Computed values

## WC-type ruthenium monoboride, -1% biaxial strain in the (10-10) plane
SG4 results
remark: without LO-TO splitting
highest zone-center phonon: 590 cm-1

## Ga2AlB2P5 in Cm
r2SCAN results
remark: without LO-TO splitting
highest zone-center phonon: 687 cm-1

## Pb2TiBaO6 in P4mm
HSE06 results
remark: without LO-TO splitting
highest zone-center phonon: 832 cm-1

## SrGa4O7 in C2/c, +1.6% uniaxial strain along [001]
r2SCAN results
remark: without LO-TO splitting
highest zone-center phonon: 828 cm-1

## WTi2 in I4/mmm, +3% biaxial strain in the (001) plane
SevenNet-0 (machine-learned potential) results
remark: without LO-TO splitting
highest zone-center phonon: 248 cm-1

## BiBaSbO6 in P312, on the lattice of BaBiAsO6
r2SCAN+D3(BJ)-ATM results
remark: without LO-TO splitting
highest zone-center phonon: 684 cm-1

## InCuNiHf in F-43m, -2% biaxial strain in the (001) plane
HSE06 results
remark: without LO-TO splitting
highest zone-center phonon: 187 cm-1

## HgSnSrO2I2 in Cm
r2SCAN results
remark: without LO-TO splitting
highest zone-center phonon: 502 cm-1